| Compound | Space group | Theory | Transverse sound velocity v_t of the polycrystalline aggregate [km s⁻¹] | Θ_D (elastic) [K] |
|---|---|---|---|---|
| Au3NbSe2Te2 | Cmm2, orthorhombic | hybrid DFT (HSE06) | 1.518 | 162.1 |
| Cd2HfSnO6 | R3, rhombohedral | MACE-MPA-0 (machine-learned potential) | 3.039 | 430.9 |
| Sc2Ti4O11 | C2/m, monoclinic | DFT (PBEsol) | 3.890 | 573.5 |
| BaSr2CaS4 | Cmmm, orthorhombic | PET-OMAD-S+D3(BJ) (machine-learned potential) | 2.908 | 325.6 |
| SnSi4C5 | I-4m2 | GFN1-xTB (tight binding) | 5.372 | 782.8 |
| Hg2SeS | Cmmm, orthorhombic | Stillinger-Weber (force field) | 1.506 | 165.1 |
| Ir4Sn3Pb5 | P-43m | hybrid DFT (HSE06) | 1.488 | 175.8 |
| Mg2HfZr7Zn2 | I4mm, tetragonal | PET-OMat-S (machine-learned potential) | 2.234 | 266.0 |